Simulation summary

Task: estimate the r2SCAN result for K2LiScI2Br4 (space group I4/m) (+1.5% biaxial strain in the (110) plane, other dimensions held).
Answer: mean distance to the nearest neighbour 2.902 Å, shortest distance from Li to its first shell of neighbours 2.729 Å and longest distance from Li to its first shell of neighbours 3.095 Å

Task: estimate the PBEsol result for GeSi7C2 (space group R3m) (-3% biaxial strain in the (0001) plane, other dimensions held).
Answer: mean distance to the nearest neighbour 2.090 Å, shortest distance from Si to its first shell of neighbours 1.875 Å and longest distance from Si to its first shell of neighbours 2.310 Å

Task: estimate the r2SCAN result for Pt<sub>2</sub>SrTi<sub>2</sub> (space group I4/mmm) (in the unit cell of SrZr<sub>2</sub>Pt<sub>2</sub>).
Answer: mean distance to the nearest neighbour 2.841 Å and mean distance from the Ti site to its 4 nearest neighbours 2.656 Å

Task: estimate the r2SCAN result for BIn<sub>3</sub>P<sub>3</sub>Sb (space group P3m1) (in the unit cell of Ga<sub>3</sub>BP<sub>3</sub>Sb).
Answer: mean distance to the nearest neighbour 2.284 Å and mean distance from the In site to its 4 nearest neighbours 2.424 Å

Task: estimate the HSE06 result for AlAs<sub>3</sub>Ga<sub>4</sub>P<sub>2</sub> (space group R3m) ((0001) biaxial strain, ε<sub>∥</sub> = +3%, ε<sub>⊥</sub> = 0).
Answer: mean distance to the nearest neighbour 2.442 Å, shortest distance from P to its first shell of neighbours 2.388 Å and longest distance from P to its first shell of neighbours 2.465 Å

Task: estimate the r2SCAN result for Ba4SbAs (space group P4/mmm) (on the lattice of Sr4SbAs).
Answer: mean distance to the nearest neighbour 3.252 Å and mean distance from the Ba site to its 10 nearest neighbours 3.610 Å

Task: estimate the r2SCAN result for Cu<sub>3</sub>Ta (space group I4/mmm) (in the unit cell of TaNi<sub>3</sub>).
Answer: mean distance to the nearest neighbour 2.545 Å and mean distance from the Cu site to its 12 nearest neighbours 2.571 Å

Task: estimate the r2SCAN result for ZrAu (space group Cmcm) (on the lattice of ZrRh).
Answer: mean distance to the nearest neighbour 2.686 Å and mean distance from the Au site to its 11 nearest neighbours 2.880 Å

Q: What does r2SCAN give for La<sub>2</sub>O<sub>2</sub>Te (space group I4/mmm) (uniaxial [110] strain of +2.25%, laterally clamped)?
A: The mean distance to the nearest neighbour is 2.637 Å, the shortest distance from Te to its first shell of neighbours is 3.601 Å and the longest distance from Te to its first shell of neighbours is 4.464 Å.

Task: estimate the HSE06 result for Cu<sub>4</sub>S<sub>6</sub>SiSn (space group Cm) ((001) biaxial strain, ε<sub>∥</sub> = -3.6%, ε<sub>⊥</sub> = 0).
Answer: mean distance to the nearest neighbour 2.199 Å, shortest distance from Sn to its first shell of neighbours 2.328 Å and longest distance from Sn to its first shell of neighbours 2.480 Å

Task: estimate the r2SCAN result for Mg6SSe2Te3 (space group Pm) (+2.4% biaxial strain in the (100) plane, other dimensions held).
Answer: mean distance to the nearest neighbour 2.632 Å, shortest distance from S to its first shell of neighbours 2.528 Å and longest distance from S to its first shell of neighbours 2.584 Å

Task: estimate the HSE06 result for Ba<sub>2</sub>LaO<sub>6</sub>Ta (space group R-3) ((10-10) biaxial strain, ε<sub>∥</sub> = +2.4%, ε<sub>⊥</sub> = 0).
Answer: mean distance to the nearest neighbour 2.208 Å, shortest distance from Ba to its first shell of neighbours 2.765 Å and longest distance from Ba to its first shell of neighbours 2.835 Å

Task: estimate the r2SCAN+D3(BJ) result for HfPbSe<sub>3</sub>Te (space group P3m1) ((0001) biaxial strain, ε<sub>∥</sub> = +2.4%, ε<sub>⊥</sub> = 0).
Answer: mean distance to the nearest neighbour 2.801 Å, shortest distance from Se to its first shell of neighbours 2.695 Å and longest distance from Se to its first shell of neighbours 2.833 Å

Task: estimate the r2SCAN result for Al<sub>2</sub>Bi<sub>5</sub>In<sub>4</sub>P (space group P3m1) (in the unit cell of In<sub>4</sub>Al<sub>2</sub>PSb<sub>5</sub>).
Answer: mean distance to the nearest neighbour 2.702 Å and mean distance from the Bi site to its 4 nearest neighbours 2.777 Å

Task: estimate the r2SCAN result for Ag<sub>2</sub>CuS<sub>4</sub>Sb (space group I-4) (in the unit cell of Ag<sub>2</sub>CuAsS<sub>4</sub>).
Answer: mean distance to the nearest neighbour 2.315 Å and mean distance from the Sb site to its 4 nearest neighbours 2.367 Å

Task: estimate the HSE06 result for K2SrMgP2 (space group P-4m2) (on the lattice of K2CaMgP2).
Answer: mean distance to the nearest neighbour 2.950 Å and mean distance from the Sr site to its 4 nearest neighbours 2.821 Å

Q: What does r2SCAN give for AuGaS<sub>2</sub> (space group P4<sub>2</sub>/m) (in the unit cell of AuAlS<sub>2</sub>)?
A: The mean distance to the nearest neighbour is 2.305 Å and the mean distance from the Ga site to its 4 nearest neighbours is 2.309 Å.

Q: What does r2SCAN give for KMgO<sub>2</sub>Rb (space group I4mm) (in the unit cell of RbKCdO<sub>2</sub>)?
A: The mean distance to the nearest neighbour is 2.228 Å and the mean distance from the Mg site to its 2 nearest neighbours is 1.827 Å.

Q: What does HSE06 give for BaSrCa2As2O (space group I4mm) (on the lattice of BaSrCa2Sb2O)?
A: The mean distance to the nearest neighbour is 2.792 Å and the mean distance from the As site to its 9 nearest neighbours is 3.410 Å.

Q: What does PBEsol give for BiHgP (space group P3m1) (in the unit cell of HgSbP)?
A: The mean distance to the nearest neighbour is 2.741 Å and the mean distance from the Bi site to its 3 nearest neighbours is 2.739 Å.

Q: What does r2SCAN give for Ga5As4Sb (space group I-4m2) (on the lattice of Al5As4Sb)?
A: The mean distance to the nearest neighbour is 2.490 Å and the mean distance from the Ga site to its 4 nearest neighbours is 2.503 Å.

Task: estimate the r2SCAN result for HfMo<sub>2</sub>Si<sub>2</sub>Zr (space group Cm) (in the unit cell of HfZrTa<sub>2</sub>Si<sub>2</sub>).
Answer: mean distance to the nearest neighbour 2.650 Å and mean distance from the Mo site to its 15 nearest neighbours 3.096 Å

Task: estimate the r2SCAN result for Ga<sub>3</sub>HgTi<sub>4</sub> (space group I4/mmm) (in the unit cell of Ti<sub>4</sub>Cu<sub>3</sub>Hg).
Answer: mean distance to the nearest neighbour 2.750 Å and mean distance from the Ga site to its 12 nearest neighbours 2.776 Å

Task: estimate the r2SCAN result for CuInS<sub>2</sub> (space group P-4m2) (in the unit cell of CuInSe<sub>2</sub>).
Answer: mean distance to the nearest neighbour 2.486 Å and mean distance from the S site to its 4 nearest neighbours 2.520 Å

Task: estimate the HSE06 result for S<sub>3</sub>Te<sub>2</sub>Zn<sub>5</sub> (space group C2) (uniaxial [010] strain of +3%, laterally clamped).
Answer: mean distance to the nearest neighbour 2.439 Å, shortest distance from Zn to its first shell of neighbours 2.387 Å and longest distance from Zn to its first shell of neighbours 2.662 Å

Task: estimate the r2SCAN result for W2AlC (space group P63/mmc) (on the lattice of Ti2AlC).
Answer: mean distance to the nearest neighbour 2.313 Å and mean distance from the W site to its 3 nearest neighbours 2.139 Å

Q: What does r2SCAN give for AsCdPt5 (space group P4/mmm, no. 123) (using the CdPt5P cell parameters)?
A: The mean distance to the nearest neighbour is 2.568 Å and the mean distance from the As site to its 8 nearest neighbours is 2.483 Å.

Task: estimate the r2SCAN result for Mo<sub>3</sub>RuW<sub>2</sub> (space group P4/mmm) (in the unit cell of Ta<sub>3</sub>W<sub>2</sub>Ru).
Answer: mean distance to the nearest neighbour 2.758 Å and mean distance from the Mo site to its 8 nearest neighbours 2.776 Å

Task: estimate the HSE06 result for beta-N<sub>4</sub>Si<sub>3</sub> (+1.12% shear, axes [0001] and [11-20]).
Answer: mean distance to the nearest neighbour 1.730 Å, shortest distance from Si to its first shell of neighbours 1.728 Å and longest distance from Si to its first shell of neighbours 1.736 Å

Q: What does r2SCAN give for Al<sub>2</sub>As<sub>3</sub>B (space group P3m1) (uniaxial [0001] strain of +1%, laterally clamped)?
A: The mean distance to the nearest neighbour is 2.277 Å, the shortest distance from B to its first shell of neighbours is 2.089 Å and the longest distance from B to its first shell of neighbours is 2.300 Å.

Q: What does r2SCAN give for Bi<sub>2</sub>PdPt<sub>2</sub> (space group R-3m) ((0001) biaxial strain, ε<sub>∥</sub> = +2%, ε<sub>⊥</sub> = 0)?
A: The mean distance to the nearest neighbour is 2.784 Å, the shortest distance from Bi to its first shell of neighbours is 2.769 Å and the longest distance from Bi to its first shell of neighbours is 2.942 Å.

Task: estimate the r2SCAN result for BaTiO3 (space group Amm2) (+3.38% shear strain between [100] and [001]).
Answer: mean distance to the nearest neighbour 2.046 Å, shortest distance from Ba to its first shell of neighbours 2.766 Å and longest distance from Ba to its first shell of neighbours 2.984 Å